compound	system	functional	remark	result
substitutional Cl on the Al site at the Σ3 (111)[1-10] symmetric tilt grain boundary of CsCl-type NiAl	1 solute atom per 0.57 nm²	r²SCAN	not checked against measurements	energy change on moving the solute from a substitutional site in bulk NiAl to the most stable segregation site -1.01 eV
Ni occupying Al sites at the coincidence-lattice interface of NiAl(110) against Ta-terminated TaN(0001) (WC structure)	one antisite atom per 1.51 nm², 13:20 coincidence of surface cells, 16.1° rotation, TaN strained by 1.5% and -0.6%	r²SCAN	not checked against measurements; an idealized interface, with no sites tried inside the TaN	energy change on moving the solute from a substitutional site in bulk NiAl to the most stable segregation site -0.89 eV
Al substituting for Ni at the coincidence interface of NiAl(110) with Ru(0001)	one antisite atom per 0.93 nm², matched at 8:15 surface cells, rotated by 30°, Ru strained by -0.2% and -2.2%	GGA-PBEsol	not checked against measurements; an idealized interface, with no sites tried inside the Ru	energy change on moving the solute from a substitutional site in bulk NiAl to the most stable segregation site -1.45 eV
Mn-for-Al substitution at the coincidence-site-lattice interface of NiAl(110) with O-terminated α-quartz SiO<sub>2</sub>(0001)	solute replacing Al, d = 3.3 Å from the interface plane, solute density 1/1.74 nm⁻², coincidence cell 15:8, twist 30°, ε(SiO<sub>2</sub>) = 2.9%, 0.8%	r²SCAN	not checked against measurements; an idealized interface, with no sites tried inside the SiO2; the partner has distorted	solute segregation energy, referenced to a substitutional site in bulk NiAl (negative values favour segregation) -0.06 eV